First-principles data

According to LAK on r2SCAN+rVV10 geometries, HfS2 (P-3m1) with P on 5.56% of the S sites (1.7×10²¹ cm⁻³) (layered bulk, neutral dopants in a periodic supercell, undoped r2SCAN+rVV10 lattice parameters, without SOC) (remark: not checked against measurements; the valence band edge is ill-defined) has an energy shift on doping of the lowest component of the split valence band maximum in the minority-spin channel of -0.259 eV, a VBM spectral weight in the lowest of its split levels (minority spin) of 35 %, a ΔE on doping, 2nd-lowest split VBM level (minority spin) of -0.090 eV, a minority-spin spectral weight of the second-lowest level of the split valence band edge of 12 %, a doping-induced shift of the third-lowest level in the VB-edge splitting, minority-spin channel of 0.565 eV and a weight in the minority-spin spectral function of the third-lowest split valence-band-edge level of 50 %.
According to r2SCAN, cubic SrTiO3 (Pm-3m) with Nb on 12.5% of the Ti sites (2.1×10²¹ cm⁻³) (periodic array of neutral dopants, at the undoped r2SCAN lattice, no spin-orbit coupling) (remark: not checked against measurements; forms that distort the whole host were lower) has a doping-induced shift of the lowest sublevel of the split valence band edge of -0.307 eV, a spectral weight of the lowest sublevel of the split valence band edge of 27 %, an Ev(doped) − Ev(undoped) for the second-lowest sublevel of the split edge of -0.113 eV and a share of the valence-band-edge spectral weight in the second-lowest split level of 73 %.
According to TASK on r2SCAN geometries, 4H-SiC (P63mc) doped with beryllium to 3.0×10²¹ cm⁻³ (6.25% of the silicon sites) (dopants: neutral and periodic, site: hexagonal, neighbors: 4 C, lattice: undoped r2SCAN, site symmetry: 3m, SOC: off) (remark: not checked against measurements; another form is close in energy, and other methods may prefer it; its carriers are neither clearly free nor bound; the valence band edge is ill-defined) has an energy shift on doping of the lowest component of the split valence band maximum in the minority-spin channel of -0.250 eV, a VBM spectral weight in the lowest of its split levels (minority spin) of 48 %, a ΔE on doping, 2nd-lowest split VBM level (minority spin) of 0.704 eV and a minority-spin spectral weight of the second-lowest level of the split valence band edge of 49 %.
At the LAK on r2SCAN geometries level, gallium-doped diamond (Fd-3m, 1.56% of C sites substituted, 2.8×10²¹ cm⁻³) (neutral dopants in a periodic supercell, undoped r2SCAN lattice parameters, without SOC) (remark: not checked against measurements; its carriers are neither clearly free nor bound; the valence band edge is ill-defined) shows an energy shift on doping of the lowest component of the split valence band maximum in the minority-spin channel of -0.992 eV, a VBM spectral weight in the lowest of its split levels (minority spin) of 35 %, a ΔE on doping, 2nd-lowest split VBM level (minority spin) of 0.740 eV and a minority-spin spectral weight of the second-lowest level of the split valence band edge of 61 %.
According to HSE06 on r2SCAN geometries, MgZnO2 (Pmc21) with 12.5% of the Zn sites occupied by Al (2.6×10²¹ cm⁻³) (neutral dopants arranged periodically in an ordered alloy, fixed undoped r2SCAN cell, without spin-orbit interaction) (remark: not checked against measurements) has a doping-induced shift of the lowest sublevel of the split valence band edge of -0.513 eV, a spectral weight of the lowest sublevel of the split valence band edge of 11 %, an Ev(doped) − Ev(undoped) for the second-lowest sublevel of the split edge of -0.061 eV and a share of the valence-band-edge spectral weight in the second-lowest split level of 72 %.
At the LAK on r2SCAN geometries level, SrTiO3 in the cubic Pm-3m structure with 12.5% of the Ti atoms replaced by Ce (2.1×10²¹ cm⁻³) (neutral dopants in a periodic supercell, undoped r2SCAN lattice parameters, without SOC) (remark: not checked against measurements; forms that distort the whole host were lower) shows a doping-induced shift of the lowest sublevel of the split valence band edge of -0.197 eV, a spectral weight of the lowest sublevel of the split valence band edge of 9 %, an Ev(doped) − Ev(undoped) for the second-lowest sublevel of the split edge of -0.090 eV and a share of the valence-band-edge spectral weight in the second-lowest split level of 89 %.
At the LAK on r2SCAN+rVV10 geometries level, 2H-WSe2 (P63/mmc) with 12.5% of the W atoms replaced by V (2.0×10²¹ cm⁻³) (layered bulk, neutral dopants in a periodic supercell, undoped r2SCAN+rVV10 lattice parameters, without SOC) (remark: not checked against measurements) shows an energy shift on doping of the lowest component of the split valence band maximum in the minority-spin channel of -0.712 eV, a VBM spectral weight in the lowest of its split levels (minority spin) of 12 %, a ΔE on doping, 2nd-lowest split VBM level (minority spin) of 0.344 eV and a minority-spin spectral weight of the second-lowest level of the split valence band edge of 87 %.
At the HSE06 on r2SCAN geometries level, ZnO (P63mc) with P on 2.78% of the Zn sites (1.2×10²¹ cm⁻³) (periodic array of neutral dopants, at the undoped r2SCAN lattice, site symmetry m, no spin-orbit coupling) (remark: not checked against measurements; another form is close in energy, and other methods may prefer it) shows a doping-induced shift of the lowest sublevel of the split valence band edge of -0.221 eV, a spectral weight of the lowest sublevel of the split valence band edge of 8 %, an Ev(doped) − Ev(undoped) for the second-lowest sublevel of the split edge of -0.037 eV, a share of the valence-band-edge spectral weight in the second-lowest split level of 35 %, a shift of the third-lowest valence-band-edge sublevel upon doping of 0.065 eV and a spectral weight of the third-lowest level into which the valence band edge splits of 30 %.
At the HSE06 on r2SCAN geometries level, AlAs (F-43m) with Cd on 3.12% of the Al sites (6.8×10²⁰ cm⁻³) (periodic array of neutral dopants, at the undoped r2SCAN lattice, no spin-orbit coupling) (remark: not checked against measurements) shows a doping-induced shift of the lowest sublevel of the split valence band edge of -0.439 eV, a spectral weight of the lowest sublevel of the split valence band edge of 15 %, an Ev(doped) − Ev(undoped) for the second-lowest sublevel of the split edge of 0.160 eV and a share of the valence-band-edge spectral weight in the second-lowest split level of 83 %.
At the LAK on r2SCAN+rVV10 geometries level, P-doped 2H-MoTe2 (P63/mmc) with 1% of Te sites substituted (2.6×10²⁰ cm⁻³) (layered bulk, neutral dopants in a periodic supercell, undoped r2SCAN+rVV10 lattice parameters, without SOC) (remark: not checked against measurements; the valence band edge is ill-defined) shows an energy shift on doping of the lowest component of the split valence band maximum in the minority-spin channel of -0.088 eV, a VBM spectral weight in the lowest of its split levels (minority spin) of 63 %, a ΔE on doping, 2nd-lowest split VBM level (minority spin) of 0.278 eV and a minority-spin spectral weight of the second-lowest level of the split valence band edge of 34 %.
At the TASK on r2SCAN geometries level, hexagonal ZnO (P63mc) in which Ti substitutes for 1.39% of the Zn (dopant concentration 5.9×10²⁰ cm⁻³) (neutral dopants in a periodic supercell, undoped r2SCAN lattice parameters, without SOC) (remark: not checked against measurements) shows a doping-induced shift of the lowest sublevel of the split valence band edge of -0.310 eV, a spectral weight of the lowest sublevel of the split valence band edge of 16 %, an Ev(doped) − Ev(undoped) for the second-lowest sublevel of the split edge of 0.050 eV and a share of the valence-band-edge spectral weight in the second-lowest split level of 76 %.
According to TASK on r2SCAN geometries, BAs (F-43m) with 6.25% of the B atoms replaced by Cd (2.3×10²¹ cm⁻³) (neutral dopants in a periodic supercell, undoped r2SCAN lattice parameters, without SOC) (remark: not checked against measurements) has a doping-induced shift of the lowest sublevel of the split valence band edge of -1.283 eV, a spectral weight of the lowest sublevel of the split valence band edge of 23 %, an Ev(doped) − Ev(undoped) for the second-lowest sublevel of the split edge of 0.572 eV and a share of the valence-band-edge spectral weight in the second-lowest split level of 70 %.